Computed values

| formula | case | functional | remark | E_seg vs. substitutional solute in bulk Ir (E_seg < 0: segregation favored) [eV] |
|---|---|---|---|---|
| F in the symmetric tilt Σ3(112)/[11̄0] GB of fcc Ir | substituting on the most compressed Ir site, one solute atom per 0.72 nm² | DFT (r2SCAN) | this method missed its lab check | 0.06 |